DFT results

Al on Si's site near the interface of nitrided SiO2 on the polar faces of 4H-SiC, 5.8 Å into the 4H-SiC from interface 1, the Si face, (0001), of 4H-SiC against nitrided SiO2 by HISS (remark: one site in one model; shallow levels aren't counted) => trap charge state in equilibrium with E_F at E_v of 4H-SiC 0.00 e, stable charge state at the CBM of 4H-SiC -1 e
extra oxygen atom in an interstitial position near the Al2O3/SiC(0001) boundary (4H polytype), Al2O3/4H-SiC(000-1) C-face interface 2, 0.4 Å into the amorphous Al2O3, neighbours 1 Al, 1 C at q = +1 and 1 Al, 1 C at q = 0 by HSE (remark: one site in one model; shallow levels aren't counted) => trap charge state in equilibrium with E_F at E_v of 4H-SiC 1 e, stable charge state at the CBM of 4H-SiC 0.00 e